First-principles data

Crystal & Space group & Method & Remark & ΔH_mix from the Im-3m end members In and Sn [meV atom⁻¹] \\
\hline
cubic Sn₃In & Fm-3m, cubic & PBE & doubtful: the cell and its end members may not have kept one structure & 10.59 \\